Simulation summary

the gas-phase dissociative ionization e⁻ + MoCl2Br → MoCl2⁺ + Br + 2 e⁻
functional: ωB97M-V//ωB97X-D3(BJ)
remark: not checked against measurements
0 K thermochemical limit for the reaction: 11.92 eV

gas-phase DEA channel Rh(CO)(PF3) + e⁻ → Rh(PF3)⁻ + CO
functional: B2GP-PLYP-D3(BJ)//ωB97X-D3(BJ)
remark: not checked against measurements
0 K thermochemical limit for the reaction: -0.10 eV

the gas-phase ion-pair formation e⁻ + GeH2(CO) → GeH2⁻ + CO⁺ + e⁻
functional: B2GP-PLYP-D3(BJ)//ωB97X-D3(BJ)
remark: not checked against measurements
0 K thermochemical limit for the reaction: 13.73 eV

Cl-loss channel forming SbO⁻ in DEA to gaseous SbOCl
functional: ωB97M-V//ωB97X-D3(BJ)
remark: not checked against measurements
0 K thermochemical limit for the reaction: 1.88 eV

AlH(NiPr2)⁺ + H + 2e⁻ channel in electron ionization of gaseous AlH2(NiPr2)
functional: r2SCAN-D4//ωB97X-D3(BJ)
remark: not checked against measurements
0 K thermochemical limit for the reaction: 9.37 eV

the gas-phase dissociative electron attachment e⁻ + MoCl5(NHtBu) → MoCl5 + NHtBu⁻
functional: B2GP-PLYP-D3(BJ)//ωB97X-D3(BJ)
remark: not checked against measurements; the neutral has a lower form
0 K thermochemical limit for the reaction: 1.19 eV

gas-phase ion-pair formation e⁻ + SnMeCl3 → SnCl3⁻ + CH3⁺ + e⁻
functional: ωB97M-V//ωB97X-D3(BJ)
remark: not checked against measurements
0 K thermochemical limit for the reaction: 8.56 eV

gas-phase dissociative ionization e⁻ + RhCp(PF3) → Rh(PF3)⁺ + Cp + 2 e⁻
functional: ωB97M-V//ωB97X-D3(BJ)
remark: not checked against measurements; a ground state's spin is unsure
0 K thermochemical limit for the reaction: 10.54 eV

gas-phase dissociative electron attachment e⁻ + NbMe2 → NbMe + CH3⁻
functional: CCSD(T)//ωB97X-D3(BJ)
remark: not checked against measurements
0 K thermochemical limit for the reaction: 2.78 eV

gas-phase dissociative ionization e⁻ + SiMe2(OSiMe3) → SiMe2⁺ + OSiMe3 + 2 e⁻
functional: B2GP-PLYP-D3(BJ)//ωB97X-D3(BJ)
remark: not checked against measurements
0 K thermochemical limit for the reaction: 12.33 eV

gas-phase DEA channel BCl(NH2) + e⁻ → BCl⁻ + NH2
functional: r2SCAN-D4//ωB97X-D3(BJ)
remark: not checked against measurements
0 K thermochemical limit for the reaction: 4.12 eV

dissociative ionization of gaseous Ir(CO)(PF3) to Ir(CO)⁺ + PF3 + 2e⁻ by electron impact
functional: ωB97M-V//ωB97X-D3(BJ)
remark: not checked against measurements
0 K thermochemical limit for the reaction: 10.25 eV

gas-phase dissociative ionization e⁻ + AsH2(vinyl) → AsH2 + C2H3⁺ + 2 e⁻
functional: ωB97M-V//ωB97X-D3(BJ)
remark: not checked against measurements
0 K thermochemical limit for the reaction: 11.48 eV

gas-phase reaction e + PtCl(CO) → CO⁺ + PtCl + 2e
functional: CCSD(T)//ωB97X-D3(BJ)
remark: not checked against measurements
0 K thermochemical limit for the reaction: 16.58 eV

the gas-phase dissociative ionization e⁻ + AlMe(NH3) → AlMe⁺ + NH3 + 2 e⁻
functional: PBE0-D3(BJ)//ωB97X-D3(BJ)
remark: not checked against measurements
0 K thermochemical limit for the reaction: 8.11 eV

gas-phase dissociative ionization e⁻ + Pd(hfac) → Pd + hfac⁺ (rearranged) + 2 e⁻, hfac: hexafluoroacetylacetonato
functional: r2SCAN-D4//ωB97X-D3(BJ)
remark: not checked against measurements
0 K thermochemical limit for the reaction: 13.47 eV

gas-phase dissociative electron attachment e⁻ + PH2Me → PH2 + CH3⁻
functional: B2GP-PLYP-D3(BJ)//ωB97X-D3(BJ)
remark: not checked against measurements
0 K thermochemical limit for the reaction: 2.97 eV

gas-phase ion-pair formation e⁻ + ZrMeF2 → ZrMeF⁺ + F⁻ + e⁻
functional: B2GP-PLYP-D3(BJ)//ωB97X-D3(BJ)
remark: not checked against measurements
0 K thermochemical limit for the reaction: 10.24 eV

gas-phase ion-pair formation e⁻ + Se(NH2)(NEtMe) → Se(NH2)⁻ + NEtMe⁺ (rearranged) + e⁻
functional: CCSD(T)//ωB97X-D3(BJ)
remark: not checked against measurements
0 K thermochemical limit for the reaction: 5.83 eV

gas-phase negative ion formation via e⁻ + SbOF → SbO + F⁻
functional: PBE0-D3(BJ)//ωB97X-D3(BJ)
remark: not checked against measurements
0 K thermochemical limit for the reaction: 1.34 eV

gas-phase dissociative ionization e⁻ + In(C5Me5)Me2 → InMe2 + C5Me5⁺ + 2 e⁻
functional: r2SCAN-D4//ωB97X-D3(BJ)
remark: not checked against measurements
0 K thermochemical limit for the reaction: 8.68 eV

gas-phase reaction e + BCl2(AsH3) → AsH3⁺ + BCl2 + 2e
functional: ωB97M-V//ωB97X-D3(BJ)
remark: not checked against measurements
0 K thermochemical limit for the reaction: 10.09 eV

gas-phase ion-pair formation e⁻ + CH3C≡CH → CH2C≡CH⁺ + H⁻ + e⁻, parent molecule: propyne
functional: PBE0-D3(BJ)//ωB97X-D3(BJ)
remark: not checked against measurements
0 K thermochemical limit for the reaction: 11.87 eV

the gas-phase dissociative electron attachment e⁻ + Mo(C2H4)(CO)4 → Mo(C2H4)(CO)3⁻ + CO
functional: PBE0-D3(BJ)//ωB97X-D3(BJ)
remark: not checked against measurements
0 K thermochemical limit for the reaction: 0.09 eV